{"compound": "NiPdRh", "space_group": "I4mm, #107", "method": "r²SCAN", "average QTAIM charge of Ni [e]": 0.26, "average QTAIM charge of Rh [e]": -0.08, "average QTAIM charge of Pd [e]": -0.18}
{"compound": "CdI8Mg3", "space_group": "R-3m, #166", "method": "r²SCAN+rVV10", "average QTAIM charge of Mg [e]": 1.68, "average QTAIM charge of Cd [e]": 0.90, "average QTAIM charge of I [e]": -0.74}
{"compound": "Al3Ca3Ge2Pd", "space_group": "P-62m, #189", "method": "r²SCAN", "average QTAIM charge of Ca [e]": 1.33, "average QTAIM charge of Pd [e]": -2.48, "average QTAIM charge of Al [e]": 0.86, "average QTAIM charge of Ge [e]": -2.06}
{"compound": "C2H5KN3O4PS", "space_group": "P-1, #2", "method": "r²SCAN+rVV10", "average QTAIM charge of S [e]": -1.11}